compound; symmetry; theory; remark; result
rhombohedral Zn2P2S6; R-3; r2SCAN+rVV10; -; "largest phonon frequency in the Brillouin zone 602 1/cm; highest longitudinal-optic mode frequency at the Brillouin zone centre 598 1/cm; average phonon frequency 255 1/cm; Debye temperature from the mean lattice vibrational frequency 489 K; widest gap in the phonon density of states 109 1/cm; vibrational energy at 0 K 47.5 meV per atom"
orthorhombic Sr4AlRuO8; Cmmm; r²SCAN; -; "largest phonon frequency in the Brillouin zone 795 1/cm; average phonon frequency 318 1/cm; Debye temperature from the mean lattice vibrational frequency 610 K; widest gap in the phonon density of states 0 1/cm; vibrational energy at 0 K 59.2 meV per atom; cv at 298 K 0.463 J g⁻¹ K⁻¹"
orthorhombic LiH2F3; Pnma; r2SCAN+rVV10; -; "largest phonon frequency in the Brillouin zone 2926 1/cm; highest longitudinal-optic mode frequency at the Brillouin zone centre 2926 1/cm; average phonon frequency 699 1/cm; Debye temperature from the mean lattice vibrational frequency 1341 K; widest gap in the phonon density of states 1094 1/cm; vibrational energy at 0 K 130.0 meV per atom"
tetragonal Mg5SeS4; I4/mmm; r²SCAN; -; "largest phonon frequency in the Brillouin zone 406 1/cm; highest longitudinal-optic mode frequency at the Brillouin zone centre 406 1/cm; average phonon frequency 213 1/cm; Debye temperature from the mean lattice vibrational frequency 409 K; widest gap in the phonon density of states 0 1/cm; vibrational energy at 0 K 39.6 meV per atom"
orthorhombic V3GaC; Cmcm; r²SCAN; -; "largest phonon frequency in the Brillouin zone 699 1/cm; average phonon frequency 317 1/cm; Debye temperature from the mean lattice vibrational frequency 607 K; widest gap in the phonon density of states 278 1/cm; vibrational energy at 0 K 58.9 meV per atom; cv at 298 K 0.429 J g⁻¹ K⁻¹"
MnGa2O4; Fd-3m; r2SCAN+U; -; "largest phonon frequency in the Brillouin zone 705 1/cm; average phonon frequency 362 1/cm; Debye temperature from the mean lattice vibrational frequency 694 K; widest gap in the phonon density of states 40 1/cm; vibrational energy at 0 K 67.3 meV per atom; cv at 298 K 0.516 J g⁻¹ K⁻¹"
perovskite TbCrO3; -; r2SCAN+U; -; "largest phonon frequency in the Brillouin zone 711 1/cm; average phonon frequency 363 1/cm; Debye temperature from the mean lattice vibrational frequency 697 K; widest gap in the phonon density of states 89 1/cm; vibrational energy at 0 K 67.5 meV per atom; cv at 298 K 0.366 J g⁻¹ K⁻¹"
MgCdO2; R-3m; r²SCAN; -; "largest phonon frequency in the Brillouin zone 599 1/cm; highest longitudinal-optic mode frequency at the Brillouin zone centre 599 1/cm; average phonon frequency 300 1/cm; Debye temperature from the mean lattice vibrational frequency 575 K; widest gap in the phonon density of states 0 1/cm; vibrational energy at 0 K 55.8 meV per atom"
triclinic MnAlO3; P-1; r2SCAN+U; -; "largest phonon frequency in the Brillouin zone 795 1/cm; highest longitudinal-optic mode frequency at the Brillouin zone centre 786 1/cm; average phonon frequency 433 1/cm; Debye temperature from the mean lattice vibrational frequency 831 K; widest gap in the phonon density of states 0 1/cm; vibrational energy at 0 K 80.6 meV per atom"
tetragonal C10H6Cl6CoN2; P-4b2; r2SCAN+rVV10; -; "largest phonon frequency in the Brillouin zone 3207 1/cm; average phonon frequency 854 1/cm; Debye temperature from the mean lattice vibrational frequency 1638 K; widest gap in the phonon density of states 1602 1/cm; vibrational energy at 0 K 158.8 meV per atom; cv at 298 K 0.739 J g⁻¹ K⁻¹"
ErVO4; I41/a; r²SCAN; -; "largest phonon frequency in the Brillouin zone 921 1/cm; highest longitudinal-optic mode frequency at the Brillouin zone centre 921 1/cm; average phonon frequency 389 1/cm; Debye temperature from the mean lattice vibrational frequency 746 K; widest gap in the phonon density of states 212 1/cm; vibrational energy at 0 K 72.3 meV per atom"
LiBaAs; P-6m2; r2SCAN+rVV10; -; "largest phonon frequency in the Brillouin zone 383 1/cm; highest longitudinal-optic mode frequency at the Brillouin zone centre 383 1/cm; average phonon frequency 179 1/cm; Debye temperature from the mean lattice vibrational frequency 344 K; widest gap in the phonon density of states 156 1/cm; vibrational energy at 0 K 33.3 meV per atom"
orthorhombic CuBSe2; Pna21; r²SCAN; -; "largest phonon frequency in the Brillouin zone 632 1/cm; highest longitudinal-optic mode frequency at the Brillouin zone centre 629 1/cm; average phonon frequency 260 1/cm; Debye temperature from the mean lattice vibrational frequency 499 K; widest gap in the phonon density of states 216 1/cm; vibrational energy at 0 K 48.3 meV per atom"
orthorhombic Sc3GeS2; Immm; r²SCAN; -; "largest phonon frequency in the Brillouin zone 296 1/cm; average phonon frequency 214 1/cm; Debye temperature from the mean lattice vibrational frequency 411 K; widest gap in the phonon density of states 0 1/cm; vibrational energy at 0 K 39.8 meV per atom; cv at 298 K 0.501 J g⁻¹ K⁻¹"
Rb2CuCr4O14·2H2O; P-1; r²SCAN; -; "largest phonon frequency in the Brillouin zone 3470 1/cm; highest longitudinal-optic mode frequency at the Brillouin zone centre 3470 1/cm; average phonon frequency 578 1/cm; Debye temperature from the mean lattice vibrational frequency 1108 K; widest gap in the phonon density of states 1636 1/cm; vibrational energy at 0 K 107.4 meV per atom"
C2H7NS; Cc; r2SCAN+rVV10; -; "largest phonon frequency in the Brillouin zone 3088 1/cm; average phonon frequency 1294 1/cm; Debye temperature from the mean lattice vibrational frequency 2482 K; widest gap in the phonon density of states 1123 1/cm; vibrational energy at 0 K 240.6 meV per atom; cv at 298 K 1.17 J g⁻¹ K⁻¹"
triclinic CrTa2F12; P-1; r2SCAN+U+rVV10; -; "largest phonon frequency in the Brillouin zone 740 1/cm; highest longitudinal-optic mode frequency at the Brillouin zone centre 739 1/cm; average phonon frequency 295 1/cm; Debye temperature from the mean lattice vibrational frequency 565 K; widest gap in the phonon density of states 53 1/cm; vibrational energy at 0 K 54.8 meV per atom"
orthorhombic KV2SbO8; Pnma; r²SCAN; -; "largest phonon frequency in the Brillouin zone 1062 1/cm; highest longitudinal-optic mode frequency at the Brillouin zone centre 1062 1/cm; average phonon frequency 391 1/cm; Debye temperature from the mean lattice vibrational frequency 750 K; widest gap in the phonon density of states 205 1/cm; vibrational energy at 0 K 72.7 meV per atom"
YbCd; Pm-3m; r²SCAN; -; "largest phonon frequency in the Brillouin zone 109 1/cm; average phonon frequency 77 1/cm; Debye temperature from the mean lattice vibrational frequency 148 K; widest gap in the phonon density of states 0 1/cm; vibrational energy at 0 K 14.3 meV per atom; cv at 298 K 0.173 J g⁻¹ K⁻¹"
monoclinic CH3O3PSn; P21/c; r2SCAN+rVV10; -; "largest phonon frequency in the Brillouin zone 3118 1/cm; average phonon frequency 848 1/cm; Debye temperature from the mean lattice vibrational frequency 1628 K; widest gap in the phonon density of states 1567 1/cm; vibrational energy at 0 K 157.8 meV per atom; cv at 298 K 0.563 J g⁻¹ K⁻¹"
BaB2O4; R3c; r²SCAN; -; "largest phonon frequency in the Brillouin zone 1557 1/cm; average phonon frequency 561 1/cm; Debye temperature from the mean lattice vibrational frequency 1075 K; widest gap in the phonon density of states 169 1/cm; vibrational energy at 0 K 104.2 meV per atom; cv at 298 K 0.477 J g⁻¹ K⁻¹"
orthorhombic CuMgVO4; Cmcm; r²SCAN; -; "largest phonon frequency in the Brillouin zone 903 1/cm; highest longitudinal-optic mode frequency at the Brillouin zone centre 903 1/cm; average phonon frequency 365 1/cm; Debye temperature from the mean lattice vibrational frequency 699 K; widest gap in the phonon density of states 170 1/cm; vibrational energy at 0 K 67.8 meV per atom"
monoclinic ScOF; P21/c; r²SCAN; -; "largest phonon frequency in the Brillouin zone 732 1/cm; highest longitudinal-optic mode frequency at the Brillouin zone centre 732 1/cm; average phonon frequency 349 1/cm; Debye temperature from the mean lattice vibrational frequency 670 K; widest gap in the phonon density of states 0 1/cm; vibrational energy at 0 K 64.9 meV per atom"
orthorhombic Sc3GaO; Cmcm; r²SCAN; -; "largest phonon frequency in the Brillouin zone 400 1/cm; average phonon frequency 232 1/cm; Debye temperature from the mean lattice vibrational frequency 445 K; widest gap in the phonon density of states 18 1/cm; vibrational energy at 0 K 43.1 meV per atom; cv at 298 K 0.504 J g⁻¹ K⁻¹"
CrGeVO6; P42nm; r2SCAN+U; -; "largest phonon frequency in the Brillouin zone 822 1/cm; average phonon frequency 422 1/cm; Debye temperature from the mean lattice vibrational frequency 810 K; widest gap in the phonon density of states 0 1/cm; vibrational energy at 0 K 78.5 meV per atom; cv at 298 K 0.583 J g⁻¹ K⁻¹"
stannite Cu2CdSnSe4; I-42m; r²SCAN; may be too low, without LO-TO splitting; largest phonon frequency in the Brillouin zone 237 1/cm
monoclinic Sr2HoRuO6; P21/c; r²SCAN; -; "largest phonon frequency in the Brillouin zone 767 1/cm; average phonon frequency 304 1/cm; Debye temperature from the mean lattice vibrational frequency 583 K; widest gap in the phonon density of states 107 1/cm; vibrational energy at 0 K 56.5 meV per atom; cv at 298 K 0.378 J g⁻¹ K⁻¹"
melilite-type Sr2MnSi2O7; -; r2SCAN+U; -; "largest phonon frequency in the Brillouin zone 1064 1/cm; highest longitudinal-optic mode frequency at the Brillouin zone centre 1061 1/cm; average phonon frequency 410 1/cm; Debye temperature from the mean lattice vibrational frequency 786 K; widest gap in the phonon density of states 169 1/cm; vibrational energy at 0 K 76.2 meV per atom"
anti-CdI2-type Ti2O; -; r²SCAN; -; "largest phonon frequency in the Brillouin zone 524 1/cm; average phonon frequency 311 1/cm; Debye temperature from the mean lattice vibrational frequency 597 K; widest gap in the phonon density of states 31 1/cm; vibrational energy at 0 K 57.9 meV per atom; cv at 298 K 0.551 J g⁻¹ K⁻¹"
tetragonal NaAgO; I4/mmm; r²SCAN; -; "largest phonon frequency in the Brillouin zone 558 1/cm; highest longitudinal-optic mode frequency at the Brillouin zone centre 551 1/cm; average phonon frequency 237 1/cm; Debye temperature from the mean lattice vibrational frequency 455 K; widest gap in the phonon density of states 33 1/cm; vibrational energy at 0 K 44.1 meV per atom"
orthorhombic Mg2GeO4; Imma; r²SCAN; -; "largest phonon frequency in the Brillouin zone 797 1/cm; highest longitudinal-optic mode frequency at the Brillouin zone centre 797 1/cm; average phonon frequency 421 1/cm; Debye temperature from the mean lattice vibrational frequency 807 K; widest gap in the phonon density of states 0 1/cm; vibrational energy at 0 K 78.3 meV per atom"
VBr2; P-3m1; r2SCAN+U+rVV10; -; "largest phonon frequency in the Brillouin zone 268 1/cm; average phonon frequency 149 1/cm; Debye temperature from the mean lattice vibrational frequency 286 K; widest gap in the phonon density of states 52 1/cm; vibrational energy at 0 K 27.7 meV per atom; cv at 298 K 0.338 J g⁻¹ K⁻¹"